A-lanthanum oxide, Y_La-Zr_La, charge 0, spin 1/2, about Cs symmetry, nucleus: La with 7 O at 2.39 to 2.79 Å, 3.5 Å from the atom with the most spin, mean of 2 alike; r2SCAN on HSE06 geometries (remark: this charge is never the stable one; the isotropic part lacks core polarization); isotropic ¹³⁹La hyperfine coupling a -1.80 MHz; axial ¹³⁹La hyperfine coupling b (A∥ = a + 2b) 3.83 MHz
amorphous SiO2 capped with amorphous Al2O3, interstitial H (charge -1; 3.8 Å into the amorphous SiO2 from the interface; nearest its centre are H at 0.0 Å, Si at 1.5 Å and O at 2.5 Å) in a stack; PBEsol on HSE06 geometries (remark: atoms' shifts narrowly missed their lab check; one small model of the interface; atoms move off their sites); initial-state Si 2p binding-energy shift caused by the defect (one atom 3.2 Å from the defect's centre) -0.76 eV; initial-state O 1s binding-energy shift caused by the defect (one atom 3.4 Å from the defect's centre) -0.61 eV; initial-state Si 2p binding-energy shift caused by the defect (one atom 3.4 Å from the defect's centre) -0.22 eV; initial-state O 1s binding-energy shift caused by the defect (one atom 3.6 Å from the defect's centre) -0.15 eV; initial-state Si 2p binding-energy shift caused by the defect (one atom 3.6 Å from the defect's centre) -0.16 eV; initial-state O 1s binding-energy shift caused by the defect (one atom 3.8 Å from the defect's centre) -0.22 eV
HCl adsorbate on a tetragonal WSi2(112) slab with Si termination and a pre-existing O adlayer of 14.5 atoms nm⁻², slab area 1.24 × 10⁻¹⁴ cm² per cell; rev-vdW-DF2 (remark: this method missed its lab check on clean surfaces; the surface itself rearranges; an adsorbed state may be short-lived; only a state on top of the layer, and a chemisorbed one may have been missed; the layer has a lower arrangement that the search missed; may include a further rebuilding of the surface); adsorption energy (negative if bound) -0.26 eV
HF cleavage of the Si-O bond in Si(CH2CH2CF3)(OH)2-OSiH3, a cluster model of a low-k film or silane monolayer, in aqueous solution, 3 additional explicit H₂O, etchant at 1 mol L⁻¹, associative reaction path; r2SCAN-D4/SMD//B3LYP-D4 (remark: this method missed its lab check); Gibbs energy of the reactant complex relative to the separated reactants (25 °C) 14.4 kJ/mol; Gibbs energy of the first transition state relative to the separated reactants (Si-F forms and H transfer, 25 °C) 56.7 kJ/mol; Gibbs energy of the first intermediate relative to the separated reactants (adduct, 25 °C) 51.3 kJ/mol; Gibbs energy of the second intermediate relative to the separated reactants (adduct, 25 °C) 50.0 kJ/mol; Gibbs energy of the product complex relative to the separated reactants (25 °C) 9.7 kJ/mol
Si(100)-(2×1) with a monolayer of hydrogen (one H on every dimerized Si), reaction Si-H* + SiH2(NEt2)2 → Si-NEt2* + SiH3(NEt2) (ligand's swap with surface hydrogen), simulation box cross-sectional area: 1.18 nm2; r2SCAN+rVV10 (remark: crowded by its periodic images); Si-N distance at the transition state (a bond that the reaction forms) 1.89 Å; Si-H distance at the transition state (a bond that the reaction forms) 1.63 Å; Si-H distance at the transition state (a bond that the reaction breaks) 2.05 Å; Si-N distance at the transition state (a bond that the reaction breaks) 1.94 Å
H-terminated Ge(100)-(2×1), one H per dimer atom, with 3.1 HCl per nm² adsorbed, reaction HCl(g) → HCl(surface, split or whole), periodic surface cell, 1.28 nm² in area; RPBE//r2SCAN+rVV10 (remark: r2SCAN+rVV10 missed its lab check on metals; a rebuilt layer, which a real surface needn't reach); mean reaction energy (from zero up to this coverage) -0.09 eV; mean reaction energy (from 2.3 per nm² up to this coverage) 0.08 eV
OH-terminated a-SiO2, 4.1 OH/nm², etch step (*O)3Si(OH) + HF(g) → (*O)3SiF + H2O(g) (HF replacing OH), four-coordinate silicon site, initial bond distances to oxygen 1.60, 1.63, 1.64 and 1.64 Å, 1.45 nm² cell; transition-state theory on rev-vdW-DF2//r2SCAN+rVV10 (remark: r2SCAN+rVV10 missed its lab check on barriers; one patch of a glass that a learned potential made; one site of one small amorphous model; the surface is metastable, as it has a lower form); log10 of the rate constant of crossing the barrier in s⁻¹ (from the adsorbed state, 25 °C) -7.9; log10 of the rate constant of crossing the barrier in s⁻¹ (from the adsorbed state, 250 °C) 0.8; log10 of the rate constant of crossing the barrier in s⁻¹ (from the adsorbed state, 600 °C) 5.3
N replacing O near the interface between an Al2O3 overlayer and Al0.25Ga0.75N(0001), 2.9 Å into amorphous Al2O3 from interface 2 (N face, (000-1), of Al0.25Ga0.75N), site bonded to 3 Al; hybrid DFT (HSE06) (remark: one site in one model; this method missed its lab check); vertical level above valence band of Al0.25Ga0.75N (charge 0 to -1) 3.11 eV; relaxation energy after the vertical transition (charge 0 to -1) 1.21 eV; vertical level above valence band of Al0.25Ga0.75N (charge -1 to 0) 0.72 eV; relaxation energy after the vertical transition (charge -1 to 0) 1.17 eV; mass-weighted displacement ΔQ between the charge states (0/-1) 1.7 amu^½ Å
cubic boron nitride, B-site vanadium, charge -1, spin 3/2, about C3v symmetry, nucleus: B with 4 N at 1.50 to 1.58 Å, 2.64 Å from the atom with the most spin, mean of 3 alike; DD-PBE0 on HSE06 geometries; isotropic ¹¹B hyperfine coupling a 4.00 MHz; axial ¹¹B hyperfine coupling b (A∥ = a + 2b) 1.07 MHz; quadrupole coupling eQVzz/h of ¹¹B -0.59 MHz; net spin on the atom (in its Voronoi cell) 0.034 electrons
perovskite-phase SrZrO3 with 1 zinc substituted for zirconium and 1 oxygen vacancy for every 8 formula units, lowest-energy configuration found, zero stress, space group P1, pseudocubic axes a ≤ b ≤ c, single-domain response at 0 K and constant strain; r2SCAN+rVV10 with PBEsol's Born charges and ε∞ (remark: this method missed its lab check); lowest principal static permittivity 25.4; middle principal static permittivity 29.3; highest principal static permittivity 33.1
Sn at the Σ13 (31-40)[0001] symmetric tilt grain boundary in hcp Ru, one solute atom per 0.83 nm²; DFT (r2SCAN) (remark: only its sign was checked against measurements; the host has moments that may be an artifact); Rice-Wang change in the work of separation per solute atom (negative if embrittling) (solute at its most stable site on either fracture surface) -1.82 eV; change in the work of separation per area (solute at its most stable site on either fracture surface) -0.35 J/m²
the gas-phase protolysis BCl3 + HBr → BBrCl2 + HCl; transition-state theory with Eckart tunneling on PBE0-D3(BJ)//ωB97X-D3(BJ) (remark: the same calculation in ωB97M-V missed its lab check on rates); log10 of the rate constant in cm³ molecule⁻¹ s⁻¹ (100 °C, high-pressure limit) -23.9; log10 of the rate constant in cm³ molecule⁻¹ s⁻¹ (200 °C, high-pressure limit) -21.5; log10 of the rate constant in cm³ molecule⁻¹ s⁻¹ (300 °C, high-pressure limit) -19.9; log10 of the rate constant in cm³ molecule⁻¹ s⁻¹ (400 °C, high-pressure limit) -18.8
IGZO [P2/m, no. 10], Ga_Zn-Zn_Ga, no cation disorder, net spin moment 1 μB in charge state +1 and 0 μB in charge state 0, charge state 0 being a metastable configuration; hybrid DFT (HSE06); mass-weighted displacement ΔQ between the charge states (+1/0) 2.67 amu^½ Å; largest displacement of an atom between the charge states (+1/0) 0.15 Å
dissociation of SiHN(C(CH3)(NCH3))(CH3)* into Me-amd* and SiH* on Co(0001), Me-amd: N,N'-dimethylacetamidinate; r2SCAN+rVV10//rev-vdW-DF2 (remark: not checked against measurements); reaction energy (each species adsorbed separately) -0.02 eV
β-Ga2O3 [C2/m], C on O's site, threefold (two tetrahedral Ga neighbors) O site, charge -1, 1 unpaired electron, no free-carrier scattering, 1e20 defects/cm³, averaged over directions; r2SCAN + T-matrix and Boltzmann transport (remark: this method missed its lab check on dopants that give free carriers; the defect's scattering is probably a little low; leaves out scattering by the defect's spin or reorientation); lattice thermal conductivity at 300 K (with only the defect's force-constant change) 17.7 W/(m K)
reaction AlClI2* → AlI2* + Cl* on Al/Co-terminated CoAl(110) precovered with 6.6 Cl per nm², slab area 0.91 × 10⁻¹⁴ cm² per cell; harmonic transition-state theory on optB88-vdW//rev-vdW-DF2 (remark: the same calculation in rev-vdW-DF2 missed its lab check on clean surfaces' barriers; the program warned about an electronic state; the layer rearranges into a higher form than its reference, and a lower one may exist; any barrier to entering the layer is left out; no saddle was found on the path; may be too fast, as any rise to the separated fragments isn't counted); log10 of the reaction probability per collision from the gas (300 °C, if the layer doesn't block it) -1.9